crystal & case & method & remark & maximum attractive force on the departing F atom [eV/Å] & height of the F atom above its initial position when the force peaks [Å] & polar ejection angle θ as the F clears the surface [°] & lateral kinetic energy of the F atom as it clears the surface [eV] & kinetic energy in the slab upon escape of the fluorine atom [eV] & maximum slab-atom displacement d$_{max}$ as the F clears the surface [Å] \\
\hline
initially bare monoclinic HfO2(-111), then modified (added HF: 0.8 per nm²) & recoil ejection of F from the surface, kick along the outward normal to the F atom, which has 2 F-Hf bonds to the surface and lies 0.81 Å below the highest atom, 1.31 nm² cell at 0 K, one trajectory after a recoil of 8.47 eV & r2SCAN molecular dynamics & the fragment may still share charge with the slab where its flight was stopped & 2.93 & 0.81 & 14 & 0.12 & 0.35 & 0.26 \\
initially bare Ge(100), with buckled dimers (p(2×2)), then modified (added F: 3.1 per nm²) & recoil ejection of F from the surface, kick along the outward normal to the F atom, which has 1 F-Ge bond to the surface and is outermost, 1.28 nm² cell at 0 K, one trajectory after a recoil of 5.156 eV & r2SCAN molecular dynamics & - & 3.32 & 0.45 & 14 & 0.04 & 0.15 & 0.38 \\